According to RPBE//rev-vdW-DF2, the reaction Rh(CH2CHCH2)3* → Rh(CH2CHCH2)2(CH2CHCH)* + H* on Rh(211) precovered with 7.3 CO per nm² (1.78 nm² cell) (remark: the barrier may be too high, as the path starts above the reactants' lowest state; it binds differently on the clean surface) has a transition-state energy relative to that on the clean surface, both referenced to the gas phase of 3.96 eV.